Hf3Se2 (I4/mmm, tetragonal), uniaxially strained by +1% along [110] | r2SCAN-L | density of states N(E) averaged over approximately EF ± 0.2 eV: 0.313 states/eV per atom
LaAg (Pm-3m, cubic), lattice fixed to that of MgLa | PBEsol | density of states N(E) averaged over approximately EF ± 0.2 eV: 1.127 states/eV per atom | average Fermi velocity: 4.175 10⁵ m/s
Re3TaTi2 (P3m1, trigonal) | M06-SX | density of states N(E) averaged over approximately EF ± 0.2 eV: 0.474 states/eV per atom
Mo5Ta3 (P-4m2, tetragonal) | HISS | density of states N(E) averaged over approximately EF ± 0.2 eV: 0.424 states/eV per atom
InPdRuMg (F-43m, cubic), (111)-plane biaxial strain: -1.6% | LDA | density of states N(E) averaged over approximately EF ± 0.2 eV: 0.392 states/eV per atom | average Fermi velocity: 5.798 10⁵ m/s | strain energy Es: 8.547 meV/atom | average in-plane stress (σxx + σyy)/2 (tensile > 0): -5.495 GPa
Pd4AuCu (P4/mmm) | r2SCAN+rVV10 | density of states N(E) averaged over approximately EF ± 0.2 eV: 1.208 states/eV per atom
Al3Nb2 (Fdd2, orthorhombic) | HISS+SOC | density of states N(E) averaged over approximately EF ± 0.2 eV: 0.439 states/eV per atom
AlCoCuTi (F-43m, cubic), lattice fixed to that of TiIrCoAl | WC | density of states N(E) averaged over approximately EF ± 0.2 eV: 0.922 states/eV per atom | average Fermi velocity: 2.422 10⁵ m/s | largest local magnetic moment (spin contribution): 0.000 μB
Cu2RhMo (P4/mmm, tetragonal) | r²SCAN | density of states N(E) averaged over approximately EF ± 0.2 eV: 1.126 states/eV per atom | average Fermi velocity: 3.045 10⁵ m/s | intraband plasma frequency ωp (isotropic average): 5.425 eV | Drude plasma frequency for light polarized in the basal plane: 5.900 eV | c-axis unscreened plasma energy: 4.320 eV | ρ × λ (directional average): 6.641 10⁻¹⁶ Ω m²
TiNb2Sb (Ama2) | LDA | density of states N(E) averaged over approximately EF ± 0.2 eV: 1.215 states/eV per atom
AuNiSr4 (P4/mmm, tetragonal) | PBEsol+SOC | density of states N(E) averaged over approximately EF ± 0.2 eV: 0.637 states/eV per atom
TaPt3 (Pm-3m), on the lattice of TaRu3 | r²SCAN | density of states N(E) averaged over approximately EF ± 0.2 eV: 1.117 states/eV per atom | average Fermi velocity: 2.882 10⁵ m/s | intraband plasma frequency ωp (isotropic average): 4.737 eV | ρ × λ (directional average): 7.487 10⁻¹⁶ Ω m²
InAuTe4 (C2/m, monoclinic), (001)-plane biaxial strain: +3% | LDA | density of states N(E) averaged over approximately EF ± 0.2 eV: 0.579 states/eV per atom
AlW2 (I4/mcm, tetragonal), lattice fixed to that of Nb2Al | r2SCAN+rVV10 | density of states N(E) averaged over approximately EF ± 0.2 eV: 0.724 states/eV per atom
Ag8Re (I4/mmm, tetragonal), lattice fixed to that of RePt8 | vdW-DF2 | density of states N(E) averaged over approximately EF ± 0.2 eV: 0.644 states/eV per atom | degree of spin polarisation around EF: -15.99 % | largest local magnetic moment (spin contribution): 1.475 μB
TiTaMo6 (Amm2) | SG4 | density of states N(E) averaged over approximately EF ± 0.2 eV: 0.527 states/eV per atom
GeSSe (P21/m) | rev-vdW-DF2 | density of states N(E) averaged over approximately EF ± 0.2 eV: 0.148 states/eV per atom | G_VRH: 20.54 GPa | Young's modulus E in the Hill approximation: 52.07 GPa | Poisson's ratio from the Hill-averaged bulk and shear moduli: 0.268
Cu2Ni3Y (P6/mmm, hexagonal) | PBEsol | density of states N(E) averaged over approximately EF ± 0.2 eV: 0.685 states/eV per atom
Al2Fe7 (P-3m1, trigonal), under 9 GPa | HSE06 | density of states N(E) averaged over approximately EF ± 0.2 eV: 0.281 states/eV per atom | degree of spin polarisation around EF: -7.41 % | largest local magnetic moment (spin contribution): 2.954 μB
GaCu2Ag (P4/mmm, tetragonal) | BLYP | density of states N(E) averaged over approximately EF ± 0.2 eV: 0.323 states/eV per atom | average Fermi velocity: 10.22 10⁵ m/s
CaRuCu2 (R3m) | HSE06 | density of states N(E) averaged over approximately EF ± 0.2 eV: 0.404 states/eV per atom | average Fermi velocity: 4.283 10⁵ m/s
Ga2BAlN3Sb (Pm), on the lattice of Ga2BAlN3As | PBEsol+D3(BJ) | density of states N(E) averaged over approximately EF ± 0.2 eV: 0.062 states/eV per atom
ZrSc3 (Cmmm, orthorhombic) | HSE06 | density of states N(E) averaged over approximately EF ± 0.2 eV: 1.272 states/eV per atom | average Fermi velocity: 2.508 10⁵ m/s
half-Heusler SnPtSc | WC | density of states N(E) averaged over approximately EF ± 0.2 eV: 0.907 states/eV per atom | average Fermi velocity: 3.488 10⁵ m/s